Task: estimate the vdW-DF3-opt2 result for Ge substituting for In in InAlBi2 [I-42d] (1 in 8) (remark: doubtful: it includes the strain energy of another functional's geometry).
Answer: substitution energy 0.65 eV

Q: What does r2SCAN meta-GGA give for a (100)-oriented surface of KCdAs [P4/nmm] (6.8 Å film)?
A: The electron affinity is 2.97 eV.

Q: What does BLYP give for a (10-11)-oriented surface of hcp silver (4.4 Å film)?
A: The density of states within about 0.2 eV of the Fermi level is 0.309 states/eV per atom.

Q: What does r2SCAN+D3(BJ) give for Sb substituting for Se (site 4 of 5) in Mo3VS3Se5 [P3m1] (1 in 15) (remark: doubtful: the cells may be in different spin or electronic states, so their differences needn't come from the stated change)?
A: The spin polarisation near the Fermi level is -18.87 % and the net spin moment of the cell is 3.768 μB.

Task: estimate the GGA-PBEsol result for MgBe7C4 [P-43m].
Answer: hole mass (harmonic mean over directions) 0.349 m_e, shear modulus (Hill average) 146.3 GPa, Young's modulus (Hill average) 346.4 GPa, highest zone-centre vibration of the computed cell 883.7 cm⁻¹, energy of mixing from Mg2C and Be2C in the Fm-3m structure 174.9 meV/atom and Poisson's ratio (Hill average) 0.184

Task: estimate the r2SCAN meta-GGA result for a (001)-oriented surface of BaAuGa [P2_13] (6.9 Å film).
Answer: electron affinity 2.79 eV

Q: What does GGA-PBEsol give for AgBr3 [R-3m] (remark: doubtful: the gap is so narrow that the bands may be crossed or inverted)?
A: The computed band gap is 0.05 eV.

Task: estimate the r2SCAN+D3(BJ)-ATM result for Lu substituting for Ca in CaWO4 [C2/c] (1 in 4).
Answer: substitution energy 0.35 eV